Calculated properties

Ga3NPAs (space group Imm2), (100) surface, 7.4 Å film / DFT (PBEsol) / valence band maximum below the vacuum level: 4.76 eV
ordered Mg$_{0.25}$Cd$_{0.75}$S$_{0.25}$Se$_{0.75}$(0 1 0) (space group Cm, no. 8), t$_{film}$ = 10.6 Å / DFT (PBEsol) / valence band maximum below the vacuum level: 5.93 eV
SnBiSbTe4, sheet / MS1 / valence band maximum below the vacuum level: 5.02 eV
MgS$_{2}$(1 1 0) (space group Pa$\bar{3}$, no. 205), t$_{film}$ = 8.6 Å / HSE06 hybrid DFT / valence band maximum below the vacuum level: 5.98 eV
AgMnSe$_{2}$(11$\bar{2}$0) (space group R3m, no. 160), t$_{film}$ = 7.3 Å / HSE06 hybrid DFT (remark: not the ground state) / valence band maximum below the vacuum level: 5.40 eV
AgZnGaTe3 (space group Cm), (010) surface, 6.5 Å film / DFT (PBEsol) / valence band maximum below the vacuum level: 5.12 eV
CGe$_{4}$Sn(1 0 0) (space group I$\bar{4}$m2, no. 119), d$_{slab}$ = 3.8 Å, hydrogen termination / r2SCAN+SOC / valence band maximum below the vacuum level: 4.17 eV
Pb3S2Br2, (001) film, about 8 Å thick (on the ordered crystal's own axes) / optB86b-vdW / valence band maximum below the vacuum level: 5.58 eV
CdI2-type S$_{2}$Si (space group P$\bar{3}$m1, no. 164), 2D slab, 1-layer-thick film / HSE06+D3 / valence band maximum below the vacuum level: 7.03 eV
ordered Hg$_{0.5}$Zn$_{0.5}$O(1 1 0) (space group I$\bar{4}$2d, no. 122), t$_{film}$ = 3.5 Å / PBEsol+D3(BJ) / valence band maximum below the vacuum level: 5.77 eV
YSeF (space group P63/mmc), (11-20) surface, 7.9 Å film / HISS / valence band maximum below the vacuum level: 6.46 eV
CdGeK$_{2}$Se$_{4}$(1 0 0) (space group I$\bar{4}$2m, no. 121), t$_{film}$ = 7.9 Å / HSE06 hybrid DFT / valence band maximum below the vacuum level: 6.39 eV